First-principles data

Formula & Case & Method & Remark & Al 2p3/2 binding energy (referenced to the vacuum level of the adsorbate-free surface, calibrated to one measured line) [eV] \\
\hline
(0001) face of wurtzite-structure ZnO after hydroxylation, carrying 5.6 OH bridges per nm² & Al atom (in C2H6Al; bonded to 2 C, and to 2 O of the surface) of reacted AlMe3 (split into C2H6Al (on O) and CH3 (on Zn)), surface coverage 0.92 nm⁻² & r²SCAN ΔSCF on r²SCAN+rVV10 geometries & its lab check passed, but had no case like this; the slab has an unscreened polarization field; the slab's own field lowers the top's lines by roughly 0.2 eV against the substrate's; its calibration, in a metal, may not carry over; other products may be lower & 76.11 \\